Computed values

crystal; space group; functional; result
tantalum selenide (Ta3Se2); I4/mmm; HSE06 hybrid DFT; density of states within about 0.2 eV of the Fermi level 0.352 states/eV per atom
Nb4B2SnS; P-6m2; r2SCAN meta-GGA; "lattice constant a 3.339 Å; lattice constant c 12.71 Å; density 7.363 g/cm³; mean distance to the nearest neighbour 2.387 Å"